DFT results

| crystal | case | functional | remark | result |
|---|---|---|---|---|
| free pair of neutral lanthanum and rhenium atoms | pair potential normalized to the Coulomb repulsion of the bare nuclei, lowest electronic state obtained | scalar-relativistic r2SCAN | not checked against measurements | ratio of the interatomic potential to the unscreened nuclear Coulomb repulsion at 0.4 Å 0.0575; ratio of the interatomic potential to the unscreened nuclear Coulomb repulsion at 0.45 Å 0.0449; ratio of the interatomic potential to the unscreened nuclear Coulomb repulsion at 0.5 Å 0.0358; ratio of the interatomic potential to the unscreened nuclear Coulomb repulsion at 0.6 Å 0.0236; ratio of the interatomic potential to the unscreened nuclear Coulomb repulsion at 0.7 Å 0.0157; ratio of the interatomic potential to the unscreened nuclear Coulomb repulsion at 0.8 Å 0.0106 |
| an isolated pair of neutral Lu and Pb atoms | lowest electronic state found, the interaction energy over the bare nuclei's repulsion | scalar-relativistic r2SCAN | not checked against measurements; lacks spin-orbit coupling, which matters here | ratio of the interatomic potential to the unscreened nuclear Coulomb repulsion at 1.2 Å 0.00199; ratio of the interatomic potential to the unscreened nuclear Coulomb repulsion at 1.3 Å 0.00143; ratio of the interatomic potential to the unscreened nuclear Coulomb repulsion at 1.4 Å 0.00103; ratio of the interatomic potential to the unscreened nuclear Coulomb repulsion at 1.5 Å 0.000741; ratio of the interatomic potential to the unscreened nuclear Coulomb repulsion at 1.6 Å 0.000528; ratio of the interatomic potential to the unscreened nuclear Coulomb repulsion at 1.8 Å 0.000257 |